Calculated properties

hexagonal MoSeS (P-6m2), S<sub>Mo</sub>, site 1d at 1/3 2/3 0.5, in the growth that favours it most; r2SCAN+rVV10 with HSE06 band edges; formation energy with Fermi level in mid gap: 3.68 eV
bismuthinite (Bi2S3) (Pnma), Cl on S's site, site 4c at 0.21 0.25 0.31, in the growth that favours it most; r2SCAN+rVV10 with HSE06 band edges; formation energy with Fermi level in mid gap: -0.37 eV
α-Si<sub>3</sub>N<sub>4</sub>, Zn<sub>i</sub>, in the growth that favours it most; r2SCAN with HSE06 band edges (remark: further charges may be stable); formation energy with Fermi level in mid gap: 3.52 eV
Cu2Ga2SeS3 (C2), F on S's site, site 4c at 0.25 0.24 0.25, in the growth that favours it most; r2SCAN with HSE06 band edges; formation energy with Fermi level in mid gap: 1.58 eV
triclinic lithium tungsten oxide Li<sub>4</sub>WO<sub>5</sub> (P-1), S<sub>O</sub>, site 2i at 0.17 0.81 0.57, in the growth that favours it most; r2SCAN with HSE06 band edges (remark: further charges may be stable); formation energy with Fermi level in mid gap: 1.90 eV
ZnGaAlO4 (Imma), Zn vacancy, in the growth that favours it most; r2SCAN with HSE06 band edges; formation energy with Fermi level in mid gap: 3.00 eV
orthorhombic Cu<sub>3</sub>P<sub>4</sub>S<sub>3</sub>Br<sub>3</sub> (Pnma), H<sub>i</sub>, in the growth that favours it most; r2SCAN with HSE06 band edges; formation energy with Fermi level in mid gap: 1.45 eV
tetragonal SrLi<sub>2</sub>GeS<sub>4</sub> (I-42m), Co<sub>Li</sub>, in the growth that favours it most; r2SCAN with HSE06 band edges; formation energy with Fermi level in mid gap: 0.49 eV